DFT results

| Compound | Symmetry | System | Method | Remark | Result |
|---|---|---|---|---|---|
| amorphous InGaO_x (In/Ga = 1/5) | - | O atom (bonded to 3 Ga; 2.56 Å from the defect) at an O vacancy holding one H (charge -1; as H on metal; the missing O was bonded to 1 In and 2 Ga; nearest metals Ga at 1.6 Å, Ga at 2.0 Å, In at 2.2 Å, Ga at 3.3 Å and Ga at 3.3 Å) | DFT (r2SCAN) | not checked against measurements; a learned potential made the glass; metals trap two of the electrons, and in HSE06 such forms are almost never as stable as charge +1; without the cell's charged background, about 0.2 eV higher per unit of positive charge; with the core hole its sign may differ | initial-state ΔBE(O 1s) vs. the O mean in the defect-free film -0.16 eV; initial-state ΔBE(O 1s) vs. the same atom without the defect -0.13 eV |
| ordered Ga0.75Al0.25P | P-43m | Ru interstitial defect, ordered alloy, chemical potentials referenced to the elemental phases | rev-vdW-DF2 with HSE06 band edges | a lower state may be missing; not checked against measurements | E_form (E_F at midgap) 3.11 eV; most stable charge state with the Fermi level at midgap 1 e |
| O-doped 3C-SiC (F-43m) with 6.25% of the Si sites substituted (3.0×10²¹ cm⁻³) | - | periodic impurities in the neutral charge state, lattice vectors from r2SCAN before doping, defect point group C_2v, SOC off | TASK on r²SCAN geometries | not checked against measurements | VBM energy of the doped crystal relative to the pristine VBM, after alignment at the host cores -0.024 eV; retained spectral weight at the valence band maximum (VBM) 73 %; proportion of the VBM wavefunction residing on O 6.7 %; minority-spin VBM minus majority-spin VBM 0.135 eV; ΔE_C on doping (host-core aligned) 0.434 eV; spectral weight P_Km(k) of the conduction band edge state 80 % |
| amorphous indium gallium zinc oxide with an atomic ratio of In:Ga:Zn = 1:3:6 | - | Zn atom (bonded to 4 O; 2.59 Å from the defect) at interstitial H (charge +1; as a hydroxyl; nearest metals Ga at 2.4 Å, Ga at 2.5 Å, Zn at 2.6 Å, Zn at 2.7 Å and Ga at 2.9 Å) | DFT (r2SCAN) | such values missed their lab check; a learned potential made the glass | ⁶⁷Zn quadrupole coupling constant (C_Q) -15.4 MHz; η (EFG) 0.19 |
| amorphous indium gallium zinc oxide with an atomic ratio of In:Ga:Zn = 1:3:2 | - | O atom (bonded to 2 Ga and 1 Zn; 1.94 Å from the defect) at interstitial H (charge -1; as a hydroxyl; nearest metals Ga at 2.3 Å, Zn at 2.4 Å, Zn at 2.7 Å, In at 2.8 Å and Ga at 2.8 Å) | HSE06 on r²SCAN geometries | such values missed their lab check; a learned potential made the glass; metals trap two of the electrons, and in HSE06 such forms are almost never as stable as charge +1; includes a lasting rearrangement of the glass | ¹⁷O C_Q 4.38 MHz |
| amorphous WSi2 with one W atom replaced by Bi | - | mean of the per-site values | DFT (r2SCAN) | not checked against measurements; a learned potential made the glass; some hops don't start from their lowest state; some hops differ from the host atom's; sites were chosen for an easy hop of the host's atom | binding energy of the solute–V_W pair at neighbouring sites (positive = bound) 1.19 eV |
| Pd | Fm-3m | bound vacancy–bromine pair, bromine with 12 Pd in its first coordination shell | DFT (r2SCAN) | run without spin, though r2SCAN would give the crystal moments | q_Bader(Br) -0.16 e; Bader atomic volume of bromine 17.0 Å³ |
| α-quartz SiO2(0001) with 9.7 Q2 silanols (OH groups) per nm² | - | etch step (*O)2SiF2 + HF(g) + NH3(g) → (*O)SiF3 + *OH + NH3(g) (HF breaking the Si-O back bond, with NH3 as the proton's relay), A = 1.44 nm² per surface cell | rev-vdW-DF2//r²SCAN+rVV10 | not checked against measurements; a better way to the gas may need less | product desorption energy 0.56 eV |